First-principles data

orthorhombic Ag9Au3Mg2Pd2 in Amm2 | PET-OMat-S (machine-learned potential) | transverse speed of sound in a polycrystal 1.618 km/s | elastic Debye temperature 209.4 K